Computed values

compound; space group; system; functional; remark; result
adsorbed SiHCl₃ on Si-terminated TaSi₂(101̄2) carrying 6.5 pre-adsorbed I per nm²; -; 1.53 nm² cell; rev-vdW-DF2; "the surface itself rearranges; an adsorbed state may be short-lived; the search may have missed a lower arrangement of the layer"; "d_max(Cl-Si) within the adsorbate 2.05 angstrom; Si-H bond length of the adsorbed species 1.48 angstrom"
Ge; -; In–Al defect pair (In_Ge–Al_Ge), net spin 1 μB at charge -1 and 0 μB at charge -2; r²SCAN; "the pair isn't bound at some charges; such values missed their lab check"; "Franck–Condon relaxation energy in charge state -1 after a vertical transition from charge state -2 0.06 eV; Huang–Rhys factor in charge state -1, starting from the geometry of charge state -2 4.3; effective harmonic phonon energy of the q = -1 potential energy curve in the -1/-2 configuration coordinate diagram 14 meV; Franck–Condon relaxation energy in charge state -2 after a vertical transition from charge state -1 0.12 eV; Huang–Rhys factor in charge state -2, starting from the geometry of charge state -1 7.7; effective harmonic phonon energy of the q = -2 potential energy curve in the -1/-2 configuration coordinate diagram 16 meV"
bare Mo(110) surface; -; "band of the Mo-B stretch of B bonded to two Cl and three Mo (mixed with the B-Cl stretch of Cl bonded to B and two Mo; one mode per cell) at the reacting site after the step BCl3 → BCl2* + Cl*, 1.1 nm² cell"; rev-vdW-DF2; "not checked against measurements; the product may have lower forms"; per-cell infrared absorption intensity for light polarized normal to the surface 0.3 km/mol
amorphous indium gallium zinc oxide with an atomic ratio of In:Ga:Zn = 5:1:3; -; "In atom (bonded to 5 O; to 6 O without the defect; 2.45 Å from the defect) at interstitial H (charge +1; as a hydroxyl; nearest metals In at 2.5 Å, Ga at 2.5 Å, Zn at 2.9 Å, In at 2.9 Å and In at 3.1 Å)"; r²SCAN; "such values missed their lab check, which had only other elements; a learned potential made the glass; includes a lasting rearrangement of the glass"; "QCC C_Q for In-115 263 MHz; EFG asymmetry parameter η 0.63"
amorphous In-Ga-Zn oxide (In:Ga:Zn = 2:1:2); -; O atom (bonded to 2 In and 2 Ga at 1.98 to 2.33 Å), defect-free, quenched sample 6; r²SCAN; "such values missed their lab check; a learned potential made the glass"; "C_Q (e²qQ/h) of ¹⁷O 1.81 MHz; EFG asymmetry parameter η 0.27"
AuAl2; Fm-3m; Pd on Al's site; RPBE on r²SCAN geometries; not checked against measurements; dissolution energy of Pd with elemental bulk Pd and Al as reference states 0.29 eV
a-SiO₂ (1 OH per 6 Si, Si₃₆O₇₅H₆ supercell); -; one Cl2 molecule, at one cell's lowest site, centred 3.03 Å from the nearest atom of the undisturbed glass, closest contact Cl to H 2.29 Å, at rest; r²SCAN+rVV10; the glass is a bond-switching model; "QTAIM charge of the molecule -0.02 e; molecular bond distance d_mol 2.001 angstrom; largest atomic displacement u_max (glass atoms only) 1.15 angstrom; strain energy E_strain of the host glass 0.10 eV"
amorphous Si₂N₂O with NH₂, OH and NH surface densities of 1.7, 3.4 and 3.4 nm⁻², respectively; -; etch step (*N)(*O)2Si(NH2) + HCl(g) → (*N)(*O)SiCl(NH2) + *OH (HCl breaking the Si-O back bond), at the Si that starts bonded to O at 1.63, O at 1.64, N at 1.71 and N at 1.72 Å, whose 1.63 Å bond breaks, 1.18 nm² cell; r²SCAN+rVV10; "its edge-sharing tetrahedra may be unusually reactive; one patch of a glass that a learned potential made; one site of one small amorphous model; the surface is metastable, as it has a lower form"; "new Si-Cl bond length in the product 2.06 angstrom; new O-H bond length in the product 0.97 angstrom"
monoclinic O₂Zr; -; Ga–F defect pair (Ga_Zr–F_O), charge -2, on the O site with 3 Zr at 2.05 to 2.16 Å, atom: Zr with 6 O at 2.05 to 2.25 Å and 1 F at 2.21 Å, 2.2 Å from the defect; r²SCAN ΔSCF; "such values missed their lab check, which had only other elements; less sure, as charge may have moved towards the hole"; "Zr 3d binding energy shift with respect to the pristine bulk -0.71 eV; core-hole screening component of the zirconium 3d XPS chemical shift vs. the defect-free crystal -0.49 eV"
HfO₄Zr; Pc; Ta–C defect pair (Ta_Hf–C_O), polar orthorhombic phase, Hf and Zr in alternate (001) planes, charge 0, spin 1/2, on the O site with 2 Hf and 1 Zr at a mean 2.11 Å, about C1 symmetry, nucleus: Hf with 6 O at 2.05 to 2.25 Å and 1 C at 2.23 Å, 2.23 Å from the atom with the most spin; DD-PBE0 on HSE06 geometries; this charge is never the stable one; site spin magnetisation (Voronoi-cell integration) 0.005 electrons
beta-Ga₂O₃; C2/m; Zn–Si defect pair (Zn_Ga–Si_Ga), charge +1, spin 1/2, on the Ga site with 4 O at a mean 1.84 Å and the Ga site with 4 O at a mean 1.84 Å, about C1 symmetry, nucleus: Ga with 4 O at 1.82 to 1.87 Å, 3.25 Å from the atom with the most spin; PBEsol on HSE06 geometries; -; site spin magnetisation (Voronoi-cell integration) -0.001 electrons
α-Al₂O₃; -; Na substitutional on Al (Na_Al), charge 0, spin 1, about C1 symmetry, nucleus: Al with 6 O at 1.81 to 2.02 Å, 1.88 Å from the atom with the most spin, mean of 2 alike; DD-PBE0 on HSE06 geometries; -; "quadrupole coupling constant CQ(²⁷Al) -4.84 MHz; site spin magnetisation (Voronoi-cell integration) -0.009 electrons"
surface-chlorinated monoclinic HfO₂(1̄11) (Cl coverage: 9.2 atoms/nm²); -; ligand transfer Cl* + SiI(CH3)3 → I* + SiCl(CH3)3, which hands I to a top Hf atom (originally bonded to 4 O and 3 Cl), 1.31 nm² cell; rev-vdW-DF2//r²SCAN+rVV10; "not checked against measurements; a far lower form of the product probably exists; includes the strain of a crowded layer"; "ΔEr from isolated reactants to desorbed products 0.14 eV; reaction energy before product desorption, relative to the separated reactants 1.61 eV"
Ni substituting for W at the tetragonal WSi₂(110)/Ti-terminated TiN(111) coincidence interface; -; one solute atom per 0.71 nm², matched at 4:9 surface cells, rotated by 0.2°, TiN strained by 1.2% and 0.4%; RPBE; "not checked against measurements; an idealized interface, with no sites tried inside the TiN"; segregation energy at the most stable site, relative to a substitutional site in bulk WSi₂ (negative = favorable segregation) -2.07 eV
amorphous indium gallium zinc oxide with an atomic ratio of In:Ga:Zn = 1:4:1; -; O atom (bonded to 2 Ga and 1 Zn at 1.87 to 1.94 Å), defect-free, quenched sample 8; r²SCAN; "such values missed their lab check; a learned potential made the glass"; "C_Q (e²qQ/h) of ¹⁷O 5.52 MHz; EFG asymmetry parameter η 0.27"
C2H2 adsorbed on Si/Ti-terminated C54-TiSi2(131) (axes a < b < c); -; -; detailed balance with unit sticking on optB88-vdW//rev-vdW-DF2; the same calculation in rev-vdW-DF2 missed its lab check on binding energies; "log10(k_des/s⁻¹) at 200 °C -12.3; log10(k_des/s⁻¹) at 300 °C -7.2; log10(k_des/s⁻¹) at 400 °C -3.6"
clean adatom/rest-atom reconstructed Si(111)-(2×2) after uptake of 0.7 HF/nm²; -; 1.53 nm² cell; rev-vdW-DF2//r²SCAN+rVV10; "a rebuilt layer, which a real surface needn't reach; r2SCAN+rVV10 missed its lab check on level shifts"; modification-induced vacuum level shift, measured against the potential deep inside the slab 0.07 eV
amorphous In-Ga oxide (In:Ga = 1:5); -; Ga atom (bonded to 4 O at 1.81 to 1.90 Å), defect-free, quenched sample 5; HSE06 on r²SCAN geometries; "such values missed their lab check; a learned potential made the glass"; C_Q(⁷¹Ga) -10.4 MHz
AlRh; Pm3̄m; vacancy-mediated Cd diffusion, on Al's site, paired with a vacancy of Al; PBEsol on r²SCAN geometries; "not checked against measurements; activation energies built on it missed their lab check"; "barrier to long-range 3D migration 2.20 eV; highest saddle-point energy for solute jumps, relative to the most stable solute–vacancy pair 2.20 eV"
loss of a C atom from CC(O)CC(O)O* to the Ir(100) surface, leaving OC(O)CCO* + C*; -; -; rev-vdW-DF2; not checked against measurements; energy of reaction with all species adsorbed separately -0.26 eV
H diffusion toward the bulk at the Ru(0001) surface; -; the most weakly bound atom of an adsorbed layer of 15.7 H atoms/nm² (9 per cell), with the others left on the surface, from its most stable site up to 2.15 Å deep to that 2.15 to 4.3 Å deep; RPBE on rescaled rev-vdW-DF2 geometries; "not checked against measurements; not the effective barrier, as the route passes a lower minimum that would trap the atom"; transition-state energy relative to the initial state, excluding zero-point energy 0.64 eV
surface reaction Si₂H₆* → SiH₃SiH₂* + H* on silicon-terminated NiSi₂(111) precovered with 1.7 PF₃/nm²; -; 1.15 nm² cell; rev-vdW-DF2; "not checked against measurements; an adsorbed state may be short-lived"; energy of reaction with all species adsorbed separately -0.85 eV
bare Al(111) surface; -; band of the Mo-O stretch of O bonded to Al and Mo (one mode per cell) at the reacting site after the step MoO2Cl2 → MoOCl2* + O*, 1.1 nm² cell; rev-vdW-DF2; "not checked against measurements; the product may have lower forms"; per-cell infrared absorption intensity for light polarized normal to the surface 14 km/mol
vacancy-compensated La-doped Pca2₁ ZrO₂, La on 6.25% of cation sites and vacancies on 1.56% of O sites; -; (001) film at 0% biaxial strain, one quasi-random Zr30La2O63 cell, uniform polarization reversal with oxygen crossing the cation planes, through Pbcm; LDA; not checked against measurements; "ferroelectric switching barrier 126.9 meV per formula unit; energy of the switched state relative to the initial state, with the dopant sites unchanged 4.2 meV per formula unit; ferroelectric polarization Ps along c, half of the total reversal 2P_s 65.9 μC/cm2"
zircon-type O₄SiZr; -; Al substitutional on Si (Al_Si), charge 0, spin 1/2, about Cs symmetry, nucleus: Zr with 8 O at 2.10 to 2.36 Å, 2.36 Å from the atom with the most spin; HSE06; a lower, rearranged state exists; "CQ(⁹¹Zr) -22.0 MHz; EFG asymmetry parameter η 0.10; site spin magnetisation (Voronoi-cell integration) -0.010 electrons; spin-up minus spin-down s occupation in the atom's PAW sphere -0.002 electrons; Np↑ − Np↓ in the atom's PAW sphere -0.001 electrons; integrated d spin density inside the atomic PAW sphere -0.007 electrons"
zinc-blende GaAs; F-43m; Ga on As's site next to a vacancy of As, charge +1, atom: Ga with 3 Ga at 2.42 to 2.48 Å, part of the defect; r²SCAN ΔSCF; "such values missed their lab check, which had only other elements; one k-point can split like atoms by about 0.3 eV; less sure, as charge may have moved towards the hole"; "Ga 2p binding energy shift with respect to the pristine bulk -0.40 eV; core-hole screening component of the gallium 2p XPS chemical shift vs. the defect-free crystal -0.20 eV"
interstitial H in amorphous In-W-O with an In/W atomic ratio of 14/1; -; mean over 3 sites with 3 In around the site; HSE06; "a learned potential made the glass; not checked against measurements; in r2SCAN it would probably ionise first at most sites"; lowest Em for one H jump from metal to metal, charge -1 0.72 eV
tetragonal P42/nmc phase of ZrO₂ with Mg on 3.12% of the cation sublattice, 1.56% of O sites vacant for charge compensation and a further 3.12% vacant without compensation; -; stress-free, one quasi-random Zr31MgO61 cell; HSE06 on r²SCAN+rVV10 geometries; the same calculation in r2SCAN+rVV10 missed its lab check; total energy difference with respect to the polar Pca2_1 polymorph 15.5 meV per formula unit
aqueous oxidation of the Si-Sb bond of SiF3-SbH2 (a cluster model of antimony-doped silicon) by peracetic acid; -; 3 further explicit waters, etchant at 1 mol/L, multistep oxidation; ωB97M-V/SMD//B3LYP-D4; this method missed its lab check; "ΔGRC relative to isolated reactants (T = 25 °C) 29.4 kJ/mol; relative Gibbs energy of TS1 (Si-O bond forming and H transfer, 25 °C, separated reactants taken as zero) 42.4 kJ/mol; free energy of the adduct intermediate relative to the isolated reactants at 25 °C 31.1 kJ/mol; Gibbs energy of the second transition state relative to the separated reactants (Si-O forms, Sb-O forms, Si-Sb breaks, O-O breaks and H transfer, 25 °C) 50.0 kJ/mol; Gibbs free energy of the product complex relative to the separated reactants at 25 °C -417.4 kJ/mol"
a 2-atom Sn cluster on TiN(111), with a full layer of O in the places of the next N; -; lowest flat-lying form; r²SCAN+rVV10; an idealized termination; "minimum intra-cluster Sn-Sn bond length 3.76 angstrom; d_min to surface O 2.12 angstrom; sum of the Bader charges of the cluster atoms 2.73 e; sum of the Hirshfeld spin moments of the cluster atoms 0.0 Bohr magnetons; adhesion energy relative to the free cluster frozen in its supported geometry (positive = bound) 4.17 eV"
4H-CSi; P6₃mc; S–N defect pair (S_C–N_C), in its lowest form at each charge; r²SCAN; "the pair may not be bound; its two charges lie on unlike sites or axes; not checked against measurements"; "transition level ε(+2/+1) measured from the VBM 1.63 eV; pressure derivative of the (+2/+1) level position above the valence-band maximum 7 meV/GPa; pressure coefficient of the depth of the (+2/+1) charge transition level below the conduction band edge -5 meV/GPa"
AlNTi₂; P6₃/mmc; vacancy-mediated Ir diffusion, on Al's site, paired with a vacancy of Al; PBEsol on r²SCAN geometries; "not checked against measurements; activation energies built on it missed their lab check"; "activation energy for migration within the (001) plane 0.91 eV; highest saddle-point energy for solute jumps, relative to the most stable solute–vacancy pair 0.91 eV"